Computed values

monolayer tungsten diselenide on a titanium carbide (100) electrode / r2SCAN+rVV10 with HSE06 band edges (remark: this method failed a lab check: a barrier's change between two contacts, against spectra) / electron barrier: 0.984 eV / hole barrier: 0.765 eV
NiBi2–germanium (001) interface / r2SCAN with HSE06 band edges (remark: this method failed its lab check) / electron barrier: 0.59 eV / hole barrier: 0.07 eV
interface between a-Zr0.9Al0.1O1.95 and monolayer tungsten diselenide / r2SCAN with hybrid band edges (remark: a learned potential made the glass; this method failed its lab check) / electron barrier: 1.138 eV / hole barrier: 2.744 eV
VIr3–diamond (001) interface / r2SCAN with HSE06 band edges (remark: this method failed its lab check) / electron barrier: 4.06 eV / hole barrier: 1.23 eV
interface between a-Si0.5Ta0.5O1.93N0.21 and gallium nitride / r2SCAN with hybrid band edges (remark: a learned potential made the glass; this method failed a lab check: barrier for electrons) / electron barrier: 1.701 eV
α-W (110) on Ba3As14 (011) / r2SCAN+rVV10 with HSE06 band edges (remark: this method failed a lab check: a barrier's change between two metals on one substrate) / electron barrier: 1.24 eV / hole barrier: 0.51 eV
Au3Cu–3C-SiC (110) interface / r2SCAN with HSE06 band edges (remark: this method failed its lab check) / electron barrier: 0.62 eV / hole barrier: 1.60 eV
rhenium monosilicide–silicon (001) interface, with segregated Au / r2SCAN with HSE06 band edges (remark: this method failed its lab check) / electron barrier: 0.58 eV / hole barrier: 0.54 eV
Cr3Ga–3C-SiC (110) interface / r2SCAN with HSE06 band edges (remark: this method failed its lab check) / electron barrier: 0.53 eV / hole barrier: 1.69 eV
aluminum (111) on RbLuS2 (10-14) / r2SCAN+rVV10 with HSE06 band edges (remark: this method failed a lab check: a barrier's change between two metals on one substrate) / electron barrier: 0.91 eV / hole barrier: 2.33 eV
Ti5Si3 on Si(110), with segregated Sc / r2SCAN with HSE06 band edges (remark: this method failed its lab check) / electron barrier: 0.27 eV / hole barrier: 0.85 eV
samarium (0001) on indium arsenide (110) / r2SCAN+rVV10 with HSE06 band edges (remark: this method failed a lab check: a barrier's change between two metals on one substrate; 4f levels left out) / electron barrier: -0.60 eV / hole barrier: 0.90 eV